Q: What does r2SCAN give for an O atom (bonded to 3 Ga; 2.47 Å from the defect) at an O vacancy with two H 2.7 and 4.2 Å away (charge +2; as one H on metal and a hydroxyl; the missing O was bonded to 3 Ga; the metals nearest to the vacant site are Ga at 2.0 Å, Ga at 2.1 Å, Ga at 2.4 Å, Ga at 2.8 Å and Ga at 3.4 Å) in amorphous Ga-Zn oxide (Ga:Zn = 5:1) (remark: not checked against measurements; a learned potential made the glass; without the cell's charged background, about 0.2 eV higher per unit of positive charge; with the core hole its sign may differ)?
A: The ΔEB(O 1s, initial state) with respect to the pristine-film O average is -0.20 eV and the change in the atom's initial-state O 1s binding energy on introducing the defect is -0.54 eV.

Task: estimate the r2SCAN result for an O atom (bonded to 2 In and 1 Ga; 2.89 Å from the defect) at an O vacancy holding one H (charge -1; as H on metal; the missing O was bonded to 1 In and 2 Ga; nearest metals Ga at 1.8 Å, In at 2.4 Å, Ga at 2.8 Å, In at 3.4 Å and Ga at 3.5 Å) in amorphous oxide with a metal composition of In:Ga:Zn = 3:2:1 (remark: not checked against measurements; a learned potential made the glass; it may ionize in a larger cell; metals trap two of the electrons, and in HSE06 such forms are almost never as stable as charge +1; without the cell's charged background, about 0.2 eV higher per unit of positive charge; with the core hole its sign may differ).
Answer: ΔEB(O 1s, initial state) with respect to the pristine-film O average 0.16 eV and change in the atom's initial-state O 1s binding energy on introducing the defect -0.02 eV